Computed values

hydrogenated amorphous silicon carbide (SiC:H) with 42% H (modelled as Si40C44H60), one H2 molecule, at one cell's lowest site, centred 2.15 Å from the nearest atom of the undisturbed glass, closest contact H to H 2.08 Å, at rest; r²SCAN+rVV10 (remark: the glass is a bond-switching model); Bader charge of the molecule: -0.01 e; bond length in the molecule: 0.747 Å; largest displacement of an atom of the glass: 0.09 Å; strain energy of the glass: 0.01 eV
hydrogenated amorphous carbon (a-C:H) with 36% H (modelled as C96H54), one CO molecule, at one cell's bottleneck, in a ring of 23 C atoms, centred 1.57 Å from the nearest atom of the undisturbed glass, closest contact O to H 2.06 Å, at the transition state; r²SCAN+rVV10 (remark: the glass is a bond-switching model; for the intact gas, which may also react with the glass); Bader charge of the molecule: -0.11 e; bond length in the molecule: 1.150 Å; largest displacement of an atom of the glass: 0.79 Å; strain energy of the glass: 0.78 eV
Si$_{42}$C$_{10}$O$_{64}$ model of amorphous silicon oxycarbide containing 9 at.% carbon and no hydrogen, one HF molecule, site of lowest insertion energy in one supercell, nearest atom of the unperturbed glass 2.61 Å from its center, tightest contact H–O 1.69 Å, thermal motion neglected; r²SCAN+rVV10 (remark: the glass is a bond-switching model; for the intact gas, which may also react with the glass); Bader charge of the molecule: -0.04 e; bond length in the molecule: 0.951 Å; largest displacement of an atom of the glass: 0.05 Å; strain energy of the glass: 0.06 eV
low-density amorphous SiO$_{2}$, one CO molecule, saddle-point configuration at one amorphous cell's Si9O9 ring bottleneck, nearest atom 2.6 Å from the center in the gas-free matrix, minimum penetrant–matrix distance C–O 2.75 Å; r²SCAN+rVV10 (remark: the glass is a bond-switching model); Bader charge of the molecule: 0.00 e; bond length in the molecule: 1.136 Å; largest displacement of an atom of the glass: 0.18 Å; strain energy of the glass: 0.05 eV